V$_{\mathrm{Te}}$ in ordered Mg$_{0.5}$Zn$_{0.5}$Te (No. 122) was studied in r2SCAN+rVV10 with HSE06 band edges (remark: further charges may be stable), where its charge-state transition level (+2/0) referenced to the VBM equals 1.30 eV, its charge-state transition level (+2/0) under the CBM equals 1.49 eV, its charge-state transition level (0/-1) referenced to the VBM equals 2.01 eV, its charge-state transition level (0/-1) under the CBM equals 0.78 eV, its charge-state transition level (-1/-2) referenced to the VBM equals 2.08 eV and its charge-state transition level (-1/-2) under the CBM equals 0.71 eV.
Within DD-RSH-CAM, Hf$_{\mathrm{Li}}$ in ferroelectric LiTaO$_3$ (No. 161) is found to have a charge-state transition level (+3/+2) referenced to the VBM of 5.81 eV and a charge-state transition level (+3/+2) under the CBM of 0.87 eV.
Within DD-RSH-CAM, O$_{\mathrm{i}}$ in PbB$_4$O$_7$ (No. 31) is found to have a charge-state transition level (+2/+1) referenced to the VBM of 0.64 eV, a charge-state transition level (+2/+1) under the CBM of 6.23 eV, a charge-state transition level (+1/0) referenced to the VBM of 1.23 eV, a charge-state transition level (+1/0) under the CBM of 5.65 eV, a charge-state transition level (0/-2) referenced to the VBM of 3.92 eV and a charge-state transition level (0/-2) under the CBM of 2.96 eV.
Within r2SCAN with HSE06 band edges, O$_{\mathrm{P}}$ in Ca$_3$Ge$_2$P$_4$ (No. 14) (Wyckoff position 4e at (0.0, 0.56, 0.75)) is found to have a charge-state transition level (+1/-1) referenced to the VBM of 0.82 eV and a charge-state transition level (+1/-1) under the CBM of 0.56 eV.
Within HSE, C$_{\mathrm{P}}$ in β-CdP$_2$ (No. 96) (Wyckoff 8b, (x, y, z) = (0.02, 0.02, 0.63)) is found to have a charge-state transition level (+1/0) referenced to the VBM of 0.51 eV, a charge-state transition level (+1/0) under the CBM of 1.63 eV, a charge-state transition level (0/-1) referenced to the VBM of 0.58 eV and a charge-state transition level (0/-1) under the CBM of 1.56 eV.
V$_{\mathrm{Al}}$ in wurtzite AlSb was studied in r2SCAN+rVV10 with HSE06 band edges, where its charge-state transition level (-1/-2) referenced to the VBM equals 0.45 eV, its charge-state transition level (-1/-2) under the CBM equals 1.19 eV, its charge-state transition level (-2/-3) referenced to the VBM equals 1.04 eV and its charge-state transition level (-2/-3) under the CBM equals 0.60 eV.
Within HSE, Ag$_{\mathrm{Ga}}$ in orthorhombic AgGaS$_2$ (remark: further charges may be stable) is found to have a charge-state transition level (0/-1) referenced to the VBM of 0.63 eV, a charge-state transition level (0/-1) under the CBM of 1.76 eV, a charge-state transition level (-1/-2) referenced to the VBM of 1.29 eV and a charge-state transition level (-1/-2) under the CBM of 1.10 eV.
Sc$_{\mathrm{Hf}}$ in Li$_2$HfF$_6$ (No. 162) was studied in r2SCAN with HSE06 band edges (remark: further charges may be stable), where its charge-state transition level (0/-1) referenced to the VBM equals 3.32 eV and its charge-state transition level (0/-1) under the CBM equals 6.58 eV.
Within HSE, v$_{\mathrm{Zn}}$ in β-ZnP$_2$ (Wyckoff position 4e at (0.08, 0.25, 0.39)) (remark: further charges may be stable) is found to have a charge-state transition level (-1/-2) referenced to the VBM of 1.01 eV and a charge-state transition level (-1/-2) under the CBM of 0.42 eV.
A nearest-neighbor v$_{\mathrm{Ga}}$–Sn$_{\mathrm{In}}$ pair in InGaZnO$_4$ (No. 10) (ordered arrangement of the alloy atoms) was studied in HSE (remark: Sn_In–v_Ga(+2) can rearrange into a lower defect; the host may rearrange around Sn_In–v_Ga(+2); the host may rearrange around Sn_In–v_Ga(+1)), where its charge-state transition level (+2/+1) referenced to the VBM equals 0.43 eV and its charge-state transition level (+2/+1) under the CBM equals 2.55 eV.
Within DD-RSH-CAM, O vacancy in hexagonal Y(OH)3 (P63/m) (remark: further charges may be stable) is found to have a charge-state transition level (+2/0) referenced to the VBM of 4.47 eV and a charge-state transition level (+2/0) under the CBM of 3.13 eV.
Cu$_{\mathrm{Y}}$ in YCuSe$_2$ (No. 12) was studied in DD-RSH-CAM (remark: further charges may be stable), where its charge-state transition level (-1/-2) referenced to the VBM equals 0.82 eV and its charge-state transition level (-1/-2) under the CBM equals 1.42 eV.